Computed values

1. 3C-silicon carbide, manganese on the carbon site, defect charge +1, 2S = 2, off-center Mn (vacancy-interstitial-like geometry), n$_{def}$ = 1×10²⁰ cm⁻³, phonon-carrier scattering not included: PBEsol (partly with r²SCAN force constants) + T-matrix and Boltzmann transport (remark: the same calculation in r2SCAN missed its lab check on dopants that give free carriers; the defect's scattering is probably a little low; leaves out scattering by the defect's spin or reorientation; from a small supercell, whose images affect the defect strongly) mean phonon-defect scattering rate (2 THz) 0.90 ns⁻¹, mean phonon-defect scattering rate (3 THz) 22 ns⁻¹, mean phonon-defect scattering rate (4 THz) 72 ns⁻¹, mean phonon-defect scattering rate (6 THz) 230 ns⁻¹, mean phonon-defect scattering rate (8 THz) 190 ns⁻¹, mean phonon-defect scattering rate (12 THz) 160 ns⁻¹
2. an isolated pair of neutral Co and I atoms, lowest electronic state found, spin-unrestricted: scalar-relativistic r²SCAN expectation value of S² (0.3 Å apart) 0.00, expectation value of S² (0.35 Å apart) 1.00, expectation value of S² (0.4 Å apart) 2.01, expectation value of S² (0.45 Å apart) 0.00, expectation value of S² (0.5 Å apart) 0.00, expectation value of S² (0.6 Å apart) 0.00
3. amorphous phase of Si$_2$N$_2$O, reaction Si-O + NH3 → Si-NH2 + H-O of one molecule with one Si-O bond, for one representative 1.64 Å Si–O bond, attacked Si coordinated by 1 O and 3 N, leaving O by 2 Si, Si–O–Si angle 114°: r²SCAN+rVV10 (remark: barely checked against measurements; a learned potential made the glass; probably about 0.2 eV too low, to judge by coupled cluster on molecules; the attacked bond doesn't fully break) transition-state energy (relative to the free gas and the empty glass) 2.82 eV
4. formation of Al(C$_2$H$_5$)$_2$* and CH$_3$CH(CH$_3$)O* from Al(CH$_3$CH(CH$_3$)O)(C$_2$H$_5$)$_2$* on the Al$_3$Ti(110) surface terminated by aluminum: harmonic transition-state theory on rev-vdW-DF2 (remark: this method missed its lab check on barriers; only an estimate, as no saddle converged; a reactant or product has no intact minimum) log10 of the backward rate constant in s⁻¹ (300 °C, per site at unit coverages) 8.5